[scalar-relativistic r2SCAN] pair of neutral N and La atoms in vacuum, lowest electronic state found, positive if the La end is positive: electric dipole moment at an internuclear distance of 0.2 Å = 2.86 D, electric dipole moment at an internuclear distance of 0.25 Å = 5.33 D, electric dipole moment at an internuclear distance of 0.3 Å = 4.55 D, electric dipole moment at an internuclear distance of 0.35 Å = 3.33 D, electric dipole moment at an internuclear distance of 0.4 Å = -0.10 D, electric dipole moment at an internuclear distance of 0.45 Å = 0.87 D
[r2SCAN + T-matrix and Boltzmann transport] AlSb, N_Sb center, neutral, 1e20 defects/cm³ (remark: this method missed its lab check): reduction in lattice thermal conductivity at 300 K = 60 %, increase in thermal resistivity at 300 K = 24 m K/kW
[r2SCAN+rVV10] Li and P co-doped wurtzite AlN (8.33% and 8.33% of cation sites, respectively), stress-free, one quasi-random Al40Li4P4N48 cell (remark: this method missed its lab check): high-frequency dielectric constant perpendicular to the c axis = 4.31, ε_zz^∞ (z ∥ c) = 4.54
[PBEsol] Zn and Zr co-doped wurtzite GaN (4.17% and 4.17% of cation sites, respectively), stress-free, one quasi-random Ga44Zn2Zr2N48 cell (remark: the same calculation in r2SCAN+rVV10 missed its lab check): high-frequency dielectric constant perpendicular to the c axis = 6.03, ε_zz^∞ (z ∥ c) = 6.25
[HSE06-D3(BJ)//r2SCAN+rVV10 with a CCSD(T) cluster correction] β-Si3N4(0001) with 6.0 NH2 and 6.0 NH per nm², etch step (*N)2(*NH)Si(OH) + H2O(g) → (*N)2Si(OH)2···*NH2 (H2O adding across the Si-N back bond (to *NH), with a neighbouring group of the surface as the proton's relay), 1.50 nm² cell (remark: not checked against measurements): energy of adsorption before reaction (negative = favourable) = -0.51 eV, ΔE_rxn from isolated reactants to product = 1.10 eV
[HSE06] ordered Hf₀.₅Zr₀.₅O₂ (Pc, no. 7), Al_Hf center, polar orthorhombic phase, Hf and Zr in alternate (001) planes, charge +1, spin 1, about C1 symmetry, nucleus: Zr with 7 O at 2.04 to 2.29 Å, 3.8 Å from the atom with the most spin (remark: a lower, rearranged state exists; the isotropic part is numerically unsure by about 3 MHz; the isotropic part lacks core polarization): A(⁹¹Zr) principal value (smallest in magnitude) = 3.99 MHz, zirconium-91 principal hyperfine coupling (intermediate in magnitude) = 4.51 MHz, zirconium-91 principal hyperfine coupling (largest in magnitude) = 4.67 MHz
[transition-state theory on HSE06-D3(BJ)//r2SCAN+rVV10] otherwise H-terminated Ge(110), reaction H2O(g) → OH* + H* (dissociative adsorption) at two bonded surface atoms (bare Ge and bare Ge), 1.36 nm² cell (remark: r2SCAN+rVV10 missed its lab check on barriers): lg(r/s⁻¹) per free surface site, gas → TS, 1 Torr, 300 °C = -2.3, lg(r/s⁻¹) per free surface site, gas → TS, 1 Torr, 400 °C = -1.6, lg(r/s⁻¹) per free surface site, gas → TS, 1 Torr, 500 °C = -1.1, base-10 logarithm of the rate constant (s⁻¹) at 300 °C, with the adsorbed state as the initial state = 3.1, base-10 logarithm of the rate constant (s⁻¹) at 400 °C, with the adsorbed state as the initial state = 4.5, base-10 logarithm of the rate constant (s⁻¹) at 500 °C, with the adsorbed state as the initial state = 5.5
[PBEsol] O diffusion along the [12̄10] symmetric tilt boundary with a (101̄3) boundary plane in hcp Ru (remark: the same calculation in r2SCAN missed its lab check): ΔE_seg (reference: most stable solute site in bulk Ru, negative = segregation favored) = -1.16 eV
[r2SCAN+rVV10] GeO₂ glass, reaction Ge-O + H2 → Ge-H + H-O of one molecule with one Ge-O bond, at one 1.77 Å bond picked for a low transition state and for a low product, with the attacked Ge bonded to 4 O, and the leaving O to 2 Ge at an angle of 114° to the bond (remark: a learned potential made the glass): computed zone-centre energy gap of the cell prior to the molecule's arrival = 3.62 eV, computed cell bandgap at the Γ point with the molecule adjacent, prior to reaction = 3.66 eV
[LAK on r2SCAN geometries] 3C-SiC:N (F-43m, 1.56% of Si sites, [N] = 7.6×10²⁰ cm⁻³), periodic array of neutral dopants, at the undoped r2SCAN lattice, site symmetry 3m, no spin-orbit coupling (remark: not checked against measurements; one dopant per cell can't show mixed charge states): free carriers per dopant in the host bands = 0.00
[rev-vdW-DF2] reaction N2* → 2 N* on N-terminated ε-TaN(10-11) (remark: not checked against measurements): energy change of the surface reaction, each species adsorbed on its own = -1.30 eV
[r2SCAN ΔSCF on r2SCAN+rVV10 geometries] SiO₂(101) (α-cristobalite, single SiOH: 4.9 nm⁻²), N atom (in C3H10HfNO2; bonded to 2 C and Hf) of the adsorbed product of the step O-Hf(NEtMe)2(OH)* + H2O → O-Hf(NEtMe)(OH)2* + HNEtMe (earlier: Hf(NEtMe)4 binds at O-H and loses NEtMe as HNEtMe, then H2O replaces the grafted group's NEtMe with OH, releasing HNEtMe), coverage 0.61 per nm² (remark: its lab check passed, but had no case like this; the product may have lower forms): N 1s XPS binding energy referred to the vacuum level of the surface before adsorption and calibrated to a single measured peak = 403.42 eV
[PBEsol + SOC + Landauer transport] Si at the [11̄0]-tilt Σ11 (113) symmetric grain boundary in fcc Ir, substituting for Ir, 1.17 solute atoms per nm² (remark: the same calculation in r2SCAN missed its lab check on pure metals' clean boundaries; may not be converged): solute-induced increase in specific grain boundary resistance = 0.072 fΩ m², resistance-area product = 0.400 fΩ m², mean reflection coefficient for electrons = 43.7 %, ballistic Landauer conductance per unit area = 1.092 ×10¹⁵ S/m²
[scalar-relativistic ωB97M-V] pair of neutral Ne and Fe atoms in vacuum, lowest electronic state found, relative to the separate atoms (remark: not checked against measurements): interaction potential at an internuclear distance of 0.15 Å = 9016.4 eV, interaction potential at an internuclear distance of 0.2 Å = 5122.2 eV, interaction potential at an internuclear distance of 0.25 Å = 3199.1 eV, interaction potential at an internuclear distance of 0.3 Å = 2153.5 eV, interaction potential at an internuclear distance of 0.35 Å = 1500.4 eV, interaction potential at an internuclear distance of 0.4 Å = 1030.8 eV
[r2SCAN+rVV10] a-Al₂O₃ (7.2 OH/nm²), reaction MoF6 → MoF5* + F* at a full inhibitor layer of acetic acid (bound by AcOH + OH* → C2H3O2* + H2O; 5.4 per nm²), less one molecule per cell,, 1.11 nm² cell (remark: not checked against measurements; one patch of a glass that a learned potential made; the reference layer relaxed to a lower form; the slab has a lower form): ΔE_TS (vs. separated reactants) = 0.90 eV, activation barrier relative to the adsorbed state = 1.46 eV, ΔE_TS, inhibited minus uninhibited surface, each at its best site = 2.70 eV
[HSE06 on r2SCAN geometries] amorphous 5:1:6 indium-gallium-zinc oxide, Zn atom (bonded to 4 O; to 5 O without the defect; 2.38 Å from the defect) at an O vacancy holding one H (charge +1; as H on metal; the missing O was bonded to 2 In and 2 Zn; nearest metals Zn at 2.0 Å, In at 2.3 Å, Zn at 2.4 Å, In at 2.5 Å and Zn at 2.9 Å) (remark: such values missed their lab check; a learned potential made the glass): zinc-67 quadrupolar coupling C_Q = 47.5 MHz